[DFT-HSE06] Ge adatom on free-standing monolayer h-BN (remark: lacks dispersion, which matters here; such sites, shapes and spins missed their lab check): nearest-neighbour Ge–B distance in charge state -1 = 3.55 Å, Bader charge on Ge (q = -1) = -0.83 e
[transition-state theory on RPBE with PBEsol's prefactor] single Cu adatom on the Ta_0.75Mn_0.25 top layer of Ta(110) (remark: not checked against measurements; the clean slab's structure differs between functionals; the added element's arrangement is assumed; the prefactor is assumed, and may be tenfold off): atomic exchange rate per path, adatom with surface atom, at 25 °C = 1.2e-06 s⁻¹, atomic exchange rate per path, adatom with surface atom, at 100 °C = 0.0055 s⁻¹, atomic exchange rate per path, adatom with surface atom, at 250 °C = 85 s⁻¹, atomic exchange rate per path, adatom with surface atom, at 400 °C = 18000 s⁻¹
[rev-vdW-DF2] H-passivated Si(100)-2×1 surface made up of H–Si–Si–H dimers, band of the antisymmetric deformation of CH3 bonded to O (mixed with the antisymmetric deformation of CH3 bonded to C; umbrella of CH3 bonded to O; 2 modes per cell) at the reacting site after the step Si-H* + Hf(MeCp)2Me(OMe) → Si-Hf(MeCp)2(OMe)* + CH4, 1.2 nm² cell (remark: the product may have lower forms): intensity-weighted mean harmonic frequency = 1423 cm⁻¹
[DFT-r2SCAN] zincblende cadmium(II) telluride (F-43m), pair made of substitutional As on the Te site and substitutional P on the Te site, charge +2, C1 symmetry, local vibrational mode: the 2nd highest of 5 found about its light atoms, mainly a stretch of Cd-P (remark: the defect has a further local mode, which wasn't calculated): fraction of the mode's kinetic energy localized on the defect's P atom = 0.89, fractional contribution to the mode kinetic energy from a Cd neighbour 2.51 Å away from the P of the defect = 0.08, angular deviation from ⟨100⟩ of the motion of the phosphorus atom in the defect = 26 deg
[DFT-r2SCAN] C-doped monoclinic ZrO2 (P21/c) with C on 3.12% of anion sites and charge-compensating vacancies on 3.12% of O sites, stress-free, Zr32C2O60 cell: mean static dielectric constant at fixed strain = 20.1, lowest principal low-frequency permittivity at constant strain, electronic plus ionic = 17.9, intermediate principal value of the clamped static dielectric tensor = 21.2, ε_max^S (static, largest principal value) = 21.3
[PBEsol on HSE06 geometries] monoclinic hafnium dioxide, pair made of substitutional Nb on the Hf site and an O vacancy, charge -3, spin 1, on the O site with 3 Hf at a mean 2.08 Å, about C1 symmetry, nucleus: Hf with 6 O at 2.06 to 2.36 Å, 2.87 Å from the atom with the most spin (remark: the ground state is unsure): site spin magnetisation (Voronoi-cell integration) = 0.156 electrons
[DFT-HSE06] cubic Y2O3 (Ia-3), interstitial O, net spin 0 μB at charge 0 and 1 μB at charge -1, in a metastable form at charge 0 (remark: a lower electronic state was found; one charge is never the lowest (negative U); from an extrapolated curve; such values missed their lab check): energy released on relaxing charge state -1 from the equilibrium geometry of charge state 0 to its own = 4.56 eV
[transition-state theory with Eckart tunneling on ωB97M-V//ωB97X-D3(BJ)] gas-phase reaction WO(CH3O)2Cl2 + CH3OH → WO(CH3O)3Cl + HCl (remark: this method missed its lab check on rates; overstated, as the saddle lies below the reactants): log10 of the per-collision reaction probability at 100 °C in the high-pressure limit = -4.2, log10 of the per-collision reaction probability at 200 °C in the high-pressure limit = -4.4, log10 of the per-collision reaction probability at 300 °C in the high-pressure limit = -4.5, log10 of the per-collision reaction probability at 400 °C in the high-pressure limit = -4.6
[transition-state theory on rev-vdW-DF2//r2SCAN+rVV10] SiO2(101) (α-cristobalite, 4.9 single silanols/nm²), reaction La-O-H* + ZnEt2 → La-O-ZnEt* + C2H6 (next cycle's ligand exchange; following O-H* + LaCp3 → O-La(C5H5)2* + CpH and then O-La(C5H5)2* + H2O → O-La(C5H5)(OH)* + CpH and then O-La(C5H5)(OH)* + H2O → O-La(OH)2* + CpH; the grafted La is bonded to two O and two OH of the surface), 1.63 nm² cell (remark: r2SCAN+rVV10 missed its lab check on barriers; a higher saddle may lie on the way; other bonds change too; the starting surface has a lower form): log10 of the rate constant (s⁻¹) for reaction from the adsorbed state at 100 °C = 6.6, log10 of the rate constant (s⁻¹) for reaction from the adsorbed state at 200 °C = 7.9, log10 of the rate constant (s⁻¹) for reaction from the adsorbed state at 300 °C = 8.8, log10 of the rate constant (s⁻¹) for reaction from the adsorbed state at 400 °C = 9.4
[r2SCAN+rVV10] amorphous InGaZnO4 slab bearing 6.9 OH per square nanometer of surface, band of the bend of OH bonded to Ga and In (one mode per cell) at the reacting site before the step O-H* + TiCl4 → O-TiCl3* + HCl, 1.2 nm² cell (remark: such values missed their lab check in r2SCAN+rVV10; one small patch, and a learned potential made the glass): harmonic vibrational wavenumber ν̃ = 947 cm⁻¹, harmonic wavenumber with deuterium substituted for hydrogen = 714 cm⁻¹
[HSE06 ΔSCF] HfO2/SiO2 on Si0.75Ge0.25(001) strained to Si, Si atom (bonded to 1 F at 1.68 Å, 1 O at 1.69 Å, 2 Si at 2.47 to 2.61 Å and 1 Ge at 2.47 Å; bonded to the added F; 0.1 Å into the amorphous SiO2 from the Si0.75Ge0.25/SiO2 interface at the channel's upper face) at an O vacancy with added F (charge -1; 0.6 Å into the amorphous SiO2 from the Si0.75Ge0.25/SiO2 interface at the channel's upper face) in a stack (remark: atoms' shifts narrowly missed their lab check; one small model of the interface; the alloy is an ordered stand-in; the frozen core made Si's shifts 12% too large in test molecules): Si 2p binding energy shift with respect to the same atom without the defect = -0.63 eV
[PBEsol ΔSCF on r2SCAN+rVV10 geometries] pristine Si0.5Ge0.5(100) with buckled dimers in a p(2×2) arrangement, N atom (bonded to 2 C and Hf, and to Si of the surface) of intact adsorbed HfCp(NMe2)3, coverage 0.82 per nm² (remark: its lab check passed, but had no case like this; one random arrangement of the alloy; partly dissociated, with a bond stretched by over 18%; at best metastable, as a reacted form is lower): binding energy Eb of the nitrogen 1s level with respect to the vacuum level of the surface without adsorbates (calibrated to one measured line) = 404.11 eV
[HSE06 on r2SCAN geometries] amorphous GaZnO_x (Ga/Zn = 1/2), Zn atom (bonded to 4 O; 3.87 Å from the defect) at interstitial H (charge +1; as a hydroxyl; nearest metals Zn at 2.4 Å, Zn at 2.5 Å, Ga at 2.6 Å, Zn at 2.7 Å and Ga at 3.4 Å) (remark: such values missed their lab check; a learned potential made the glass; includes a lasting rearrangement of the glass): ⁶⁷Zn C_Q = 32.3 MHz
[DFT-r2SCAN] MoN (molybdenum mononitride) (Pnma), bound F–vacancy pair, with the vacancy on the Mo site,, F next to 2 Mo and 3 N, host N displaced off the lattice sites: Bader charge on F = -0.70 e, F Bader volume = 9.0 Å3
[HSE06 on r2SCAN geometries] amorphous GaZnO_x (Ga/Zn = 5/1), O atom (bonded to 4 Ga at 1.86 to 2.18 Å), defect-free, quenched sample 4 (remark: such values missed their lab check; a learned potential made the glass): ¹⁷O quadrupolar coupling constant C_Q = 3.43 MHz
[RPBE] an O vacancy near the interface of amorphous Al2O3 on ZnO(11-20), 2.3 Å into the ZnO from interface 1, total charge 0, reaction: the O vacancy + H2 → 2 H on its cations (remark: one path at one site in one model; more than one step, with one saddle converged; not checked against measurements): relative energy of the transition state (zero: separated neutral site and H2 gas molecule) = 2.65 eV